First-principles data

r2SCAN gives Hf2GaC [R-3m] an E<sub>form</sub> of -0.8 eV atom⁻¹.

r2SCAN gives TiTaAlC [P6<sub>3</sub>mc, #186] an E<sub>form</sub> of -0.7 eV atom⁻¹.

r2SCAN+rVV10 gives Tl<sub>3</sub>Tm<sub>2</sub>ScTe<sub>6</sub> [C2/m, #12] an E<sub>form</sub> of -1.2 eV atom⁻¹.

r2SCAN gives PdAgAu<sub>4</sub> [P-1, #2] an E<sub>form</sub> of -0.1 eV atom⁻¹.